Computed values

crystal, symmetry, functional, result
NdTeF, P4/nmm, SevenNet-l3i5 (machine-learned potential), formation enthalpy -2.63 eV atom⁻¹
hexagonal AlC₂Ta₅, P6̄m2, WC, N(E) within ~0.2 eV of E_F 0.560 states/eV per atom
orthorhombic CaLa₂Mg₃Ni₄, C222, MACE-MPA-0 (machine-learned potential), formation enthalpy -0.19 eV atom⁻¹
orthorhombic CY, Cmcm, PBEsol, formation enthalpy -0.08 eV atom⁻¹